Computed values

Within r2SCAN+D3(BJ)-ATM, a rhodium atom occupying a germanium lattice site (RhGe) in A15 triniobium germanide (25% Rh) is found to have an average DOS within approximately ±0.4 eV of the Fermi level of 0.910 states/eV per atom.

Sc₂SbS (No. 62) was studied in DFT (r2SCAN), where its average DOS within approximately ±0.4 eV of the Fermi level equals 0.435 states/eV per atom.

WTi3O8 (C2/m) was studied in DFT (PBEsol), where its average DOS within approximately ±0.4 eV of the Fermi level equals 0.522 states/eV per atom and its max. atomic spin moment m_s equals 0.000 μ_B.

Within r2SCAN+D3(BJ), a neutral S vacancy (site 5 of 6) in HfTaSnS6 (P3m1) (36-atom cell) is found to have an average DOS within approximately ±0.4 eV of the Fermi level of 0.184 states/eV per atom.

Within DFT (PBEsol), a platinum atom occupying a palladium lattice site (PtPd) in YPd₂Si₂ (No. 139) (10% Pt) is found to have an average DOS within approximately ±0.4 eV of the Fermi level of 0.499 states/eV per atom.

Within rMS-RPBEl, a neutral Ni vacancy in SrPdNiSb2 (P4/nmm) (30-atom cell) is found to have an average DOS within approximately ±0.4 eV of the Fermi level of 0.534 states/eV per atom.

A gallium atom occupying a silicon lattice site (GaSi) in SrAuSi (No. 187) (1 in 8) was studied in DFT (r2SCAN), where its average DOS within approximately ±0.4 eV of the Fermi level equals 0.518 states/eV per atom.

TiAu₈ (No. 139) was studied in DFT (r2SCAN), where its average DOS within approximately ±0.4 eV of the Fermi level equals 0.645 states/eV per atom.

Neutral gold on the zirconium site (AuZr) (13-fold site) in Zr₆AuSn₂ (No. 157) (27-atom cell) was studied in HSE12s, where its average DOS within approximately ±0.4 eV of the Fermi level equals 0.728 states/eV per atom.

Within r2SCAN+SOC, LaZnAl (No. 12) is found to have an average DOS within approximately ±0.4 eV of the Fermi level of 0.488 states/eV per atom.

Within DFT (PBEsol), neutral titanium on the molybdenum site (TiMo) in TiTaMo₂Co₁₂ (No. 187) (48-atom cell) is found to have an average DOS within approximately ±0.4 eV of the Fermi level of 1.070 states/eV per atom.

BaFe4Sb12 (Im-3) was studied in TM, where its average DOS within approximately ±0.4 eV of the Fermi level equals 0.610 states/eV per atom, its spin polarization near the Fermi level equals -64.43 % and its max. atomic spin moment m_s equals 0.632 μ_B.

A lead atom occupying an antimony lattice site (PbSb) in TiPd₅Sb (No. 123) (1 in 4) was studied in DFT (LDA), where its average DOS within approximately ±0.4 eV of the Fermi level equals 0.618 states/eV per atom.

Within BEEF-vdW, Ti4Co3 (R-3) is found to have an average DOS within approximately ±0.4 eV of the Fermi level of 1.187 states/eV per atom, a spin polarization near the Fermi level of 16.72 % and a max. atomic spin moment m_s of 0.781 μ_B.

Within DFT (r2SCAN), As substituting for S in Sc2GeS (R-3m) (1 in 7) is found to have an average DOS within approximately ±0.4 eV of the Fermi level of 0.299 states/eV per atom.

Within DFT (PBEsol), a silver atom occupying a magnesium lattice site (AgMg) (next to 8 Mg and 6 Zn) in Mg₄Zn₃ (No. 148) (1 in 16) is found to have an average DOS within approximately ±0.4 eV of the Fermi level of 0.294 states/eV per atom.

A neutral Pt-on-Pd antisite in PtPdAgGa (P4mm) (32-atom cell) was studied in optB88-vdW, where its average DOS within approximately ±0.4 eV of the Fermi level equals 0.262 states/eV per atom.

I substituting for S (5-fold site) in CrV2S4 (P-1) (1 in 16) was studied in mBEEF (remark: doubtful), where its average DOS within approximately ±0.4 eV of the Fermi level equals 0.279 states/eV per atom, its spin polarization near the Fermi level equals 13.30 %, its net magnetic moment of the simulation cell (spin only) equals 0.430 μ_B and its max. atomic spin moment m_s equals 2.852 μ_B.

A tantalum atom occupying a titanium lattice site (Ta_Ti) (site 2 of 2) in Ti₃VC₃ (No. 63) (1 in 12) was studied in r2SCAN+SOC, where its average DOS within approximately ±0.4 eV of the Fermi level equals 0.407 states/eV per atom.

Cl substituting for Se in Zr3Ti3CoSe2 (P-62m) (25% Cl) was studied in DFT (r2SCAN), where its average DOS within approximately ±0.4 eV of the Fermi level equals 0.726 states/eV per atom.

ScPd (Pm-3m) was studied in optB88-vdW, where its average DOS within approximately ±0.4 eV of the Fermi level equals 0.740 states/eV per atom.

Within HISS, a cadmium atom occupying an aluminum lattice site (CdAl) in ZrCu₄Al (No. 216) (12.5% Cd) is found to have an average DOS within approximately ±0.4 eV of the Fermi level of 0.402 states/eV per atom.

Within BEEF-vdW, Nb₅GaSn₂ (No. 15) is found to have an average DOS within approximately ±0.4 eV of the Fermi level of 0.642 states/eV per atom.

Within hybrid DFT (HSE06), CaLa₂Ag₆ (No. 191) is found to have an average DOS within approximately ±0.4 eV of the Fermi level of 0.573 states/eV per atom.

Within hybrid DFT (HSE06), Sr₇Pd₂Ag₂ (No. 44) is found to have an average DOS within approximately ±0.4 eV of the Fermi level of 0.508 states/eV per atom.

Ba2GeBi5 (I4mm) was studied in optB88-vdW, where its average DOS within approximately ±0.4 eV of the Fermi level equals 0.522 states/eV per atom.

Within BLYP, yttrium dicarbide (YC₂) (No. 12) is found to have an average DOS within approximately ±0.4 eV of the Fermi level of 0.128 states/eV per atom.

Hf₇TiC₈ (No. 12) was studied in DFT (PBEsol), where its average DOS within approximately ±0.4 eV of the Fermi level equals 0.150 states/eV per atom, its Hill shear modulus equals 185.6 GPa, its Hill Young's modulus E_H equals 445.7 GPa and its ν_H equals 0.201.

Cu₉SbAs₂S₁₂ (No. 121) was studied in DFT (PBEsol) (remark: doubtful: it relaxed to a cell whose proportions differ from the given one's by over 8%), where its average DOS within approximately ±0.4 eV of the Fermi level equals 0.295 states/eV per atom.

SrNi₁₂B₆ (No. 166) was studied in r2SCAN+SOC, where its average DOS within approximately ±0.4 eV of the Fermi level equals 0.492 states/eV per atom.

Sn₅Te₆ (No. 12) was studied in HISS, where its average DOS within approximately ±0.4 eV of the Fermi level equals 0.432 states/eV per atom.

Within optB88-vdW, Nb2CSb (R-3m) is found to have an average DOS within approximately ±0.4 eV of the Fermi level of 0.650 states/eV per atom.